Computed values

formula; space group; system; functional; remark; result
β-silicon nitride; P6₃/m; B incorporated on the Si sublattice (BSi), charge -1, Cs symmetry, local vibrational mode: the 3rd highest of 3, mostly of atoms other than the defect's B, in a phonon gap; r²SCAN; may lie within the host's longitudinal optical band; "mode kinetic energy fraction on N at 1.63 Å from the defect B atom (higher value of 2 such neighbors) 0.28; KE(N)/KE(mode) for N at 1.63 Å from defect B (lower ratio of 2 such atoms) 0.26; squared amplitude of the normalised mass-weighted eigenvector on a nearby Si atom (highest value among 3 such atoms) 0.12; fraction of the mode's kinetic energy on a nearby Si atom (2nd largest contribution among 3 such atoms) 0.05; fraction of the mode's kinetic energy on a nearby Si atom (3rd largest contribution among 3 such atoms) 0.05"
Si (silicon); -; complex formed by the H interstitial and a substitutional Zn dopant (Hᵢ–Zn_{Si}), charge 0, C1 but nearly Cs symmetry, local vibrational mode: the 2nd highest of 2, a bend or wag of H across its bonds to Si and Zn; r²SCAN; less sure, as it changed much in a smaller cell; "fraction of the mode's kinetic energy localized on the defect's H atom 0.52; fraction of the mode's kinetic energy on a Si atom 1.49 Å from the defect's H atom 0.22; kinetic energy fraction of the mode localized on a Si atom near the defect 0.08; fraction of the mode's kinetic energy on a Zn atom 1.72 Å from the defect's H atom 0.02; angle of the mode eigenvector to a ⟨110⟩ axis at the defect's hydrogen atom 20 deg"
GaN (gallium(III) nitride); -; complex formed by the H interstitial and Sc incorporated on the Ga sublattice (Hᵢ–Sc_{Ga}), charge +1, Cs symmetry, local vibrational mode: the 3rd highest of 5, a bend or wag of H across its bond to N; r²SCAN; -; "fraction of the mode's kinetic energy localized on the defect's H atom 0.96; tilt of the defect H atom's oscillation direction away from the c-axis 89 deg"
monoclinic ordered Hf₀.₅Zr₀.₅O₂; Pc; complex formed by the H interstitial and Y incorporated on the Zr sublattice (Hᵢ–Y_{Zr}), polar orthorhombic phase, Hf and Zr in alternate (001) planes, charge -2, C1 symmetry, local vibrational mode: the 3rd highest of 3; r²SCAN; -; "fraction of the mode's kinetic energy localized on the defect's H atom 0.92; fractional contribution to the kinetic energy of the mode from one oxygen atom located 2.23 Å from the defect hydrogen 0.03; fractional contribution to the kinetic energy of the mode from one oxygen atom located 2.28 Å from the defect hydrogen 0.02"